{"formula": "NiAgBi₄", "sg": "P4/mmm", "xc": "SevenNet-l3i5 (machine-learned potential)", "remark": "without LO-TO splitting", "maximum zone-center phonon frequency (no LO-TO splitting) [cm^-1]": 96}